Calculated properties

crystal, symmetry, theory, polycrystalline transverse sound velocity [km s⁻¹], Debye temperature derived from elastic moduli [K]
monoclinic Ba2CaSiO, No. 12, r2SCAN, 2.457, 268.3
orthorhombic Rb3NaLiI5, No. 44, PBEsol, 1.300, 127.8
ScAgSe2, P2/m, PBEsol, 1.925, 226.8
monoclinic PbNb2O6, No. 12, AM05, 2.651, 358.3